Compound  Space group  System  Theory  Remark  Result  measured
B2 FeTi  -  (001)-plane biaxial strain: +3.6%  r²SCAN  -  average v$_F$ 5.271 10⁵ m/s; strain energy 46.18 meV/atom; average in-plane normal stress (+ tensile, − compressive) 15.18 GPa  -
Ru$_2$TaTi  P4/mmm  (001)-plane biaxial strain: +1%  GGA-PBEsol  -  average v$_F$ 3.055 10⁵ m/s; strain energy 1.664 meV/atom; average in-plane normal stress (+ tensile, − compressive) 1.494 GPa  -
Bi$_2$GaTl  P4/mmm  -  r²SCAN+rVV10  doubtful  average v$_F$ 9.397 10⁵ m/s  -
NbAs (niobium arsenide)  P6$_3$mc  -  GGA-PBE  -  average v$_F$ 1.989 10⁵ m/s; structural energy difference relative to the I41md form 779.0 meV/atom  -
PtSe  P63/mmc  -  vdW-DF-cx  doubtful  average v$_F$ 5.602 10⁵ m/s  -
In$_2$CoMn  Fm$\bar{3}$m  at p = 3 GPa  LDA  -  average v$_F$ 3.248 10⁵ m/s; highest spin moment of any atom 3.229 μB  -
Ni3Si  Pm-3m  on the lattice of Ni3Ge  LDA  -  average v$_F$ 1.641 10⁵ m/s; modulus of rigidity (Hill average) 104.8 GPa; aggregate Young's modulus Y (VRH) 269.1 GPa; single-crystal elastic constant C11 316.7 GPa; single-crystal elastic constant C12 152.4 GPa; single-crystal elastic constant C44 123.4 GPa  unstrained Ni3Si (Pm-3m): Young's modulus 139.3 GPa
GaBeCo$_2$  Fm$\bar{3}$m  -  GGA-PBEsol  -  average v$_F$ 4.134 10⁵ m/s; unscreened plasma energy averaged over polarisation directions 5.368 eV; orientation-averaged ρλ product 9.468 10⁻¹⁶ Ω m²  -
VNiCu  Imm2  -1.5% uniaxial strain along [001]  vdW-DF-cx  -  average v$_F$ 3.711 10⁵ m/s  -
AlBNSb  P3m1  -  rev-vdW-DF2  doubtful  average v$_F$ 9.041 10⁵ m/s  -
InFeCo$_2$  P4/mmm  using the Co$_2$FeAl cell parameters  GGA-PBEsol  -  average v$_F$ 3.583 10⁵ m/s; highest spin moment of any atom 2.640 μB  -
VPt3  Pm-3m  -1% biaxial strain in the (111) plane  GGA-PBE  doubtful  average v$_F$ 2.566 10⁵ m/s  -
ordered W$_{0.5}$Mo$_{0.5}$N  Pmm2  +2% strain along [100], no Poisson relaxation  revTPSS  -  average v$_F$ 5.178 10⁵ m/s  -
AgNiPCl  R3m  on the lattice of AgNiPBr  r²SCAN  -  average v$_F$ 2.208 10⁵ m/s  -
4H-gold  -  [0001] axis strained uniaxially by +0.75%  PW91  -  average v$_F$ 13.08 10⁵ m/s  -
bcc silver  -  -  r²SCAN  -  average v$_F$ 14.40 10⁵ m/s  -
CuNi  C2/m  -  r²SCAN  -  average v$_F$ 2.432 10⁵ m/s  -
HfMoN2  P-3m1  -  WC  doubtful  average v$_F$ 3.394 10⁵ m/s  -
TiSe$_2$ (titanium diselenide)  P$\bar{3}$m1  using the SnSe$_2$ cell parameters  r²SCAN+rVV10  -  average v$_F$ 1.997 10⁵ m/s  -
ordered Ta$_{0.5}$Nb$_{0.5}$P  P3m1  -  GGA-PBE  -  average v$_F$ 2.257 10⁵ m/s  -
Pb$_2$SbBr  P4/mmm  using the Pb$_2$SbCl cell parameters  PW91  doubtful  average v$_F$ 5.879 10⁵ m/s  -
CrTaN2  P4/mmm  -  LAK  doubtful  average v$_F$ 6.507 10⁵ m/s  -
ScCuSbCl  R3m  -  LDA  -  average v$_F$ 4.760 10⁵ m/s  -
ordered Hf$_{0.5}$Zr$_{0.5}$N  P$\bar{6}$m2  [1$\bar{1}$00] axis strained uniaxially by +0.5%  WC  doubtful  average v$_F$ 4.678 10⁵ m/s  -
CoPtO$_2$  R$\bar{3}$m  -  GGA-PBEsol  -  average v$_F$ 6.354 10⁵ m/s  -
layered LiNiO2  R-3m  -  GGA-PBE  -  average v$_F$ 1.558 10⁵ m/s; spin polarisation near the Fermi level 99.96 %; highest spin moment of any atom 0.767 μB  -
HgTe  P63/mmc  -  LDA  -  average v$_F$ 3.707 10⁵ m/s  -
InAg  Pm$\bar{3}$m  -  WC  doubtful  average v$_F$ 12.01 10⁵ m/s  -
CoAl3  Pm-3m  -1.2% uniaxial strain along [111]  SCAN  doubtful  average v$_F$ 5.956 10⁵ m/s  -
Hg  P6/mmm  +0.8% uniaxial strain along [0001]  WC  -  average v$_F$ 10.22 10⁵ m/s  -
rocksalt zinc sulfide  Fm$\bar{3}$m  -  LDA  -  average v$_F$ 4.182 10⁵ m/s  -
HgAl3  P-6m2  -  WC  doubtful  average v$_F$ 10.65 10⁵ m/s  -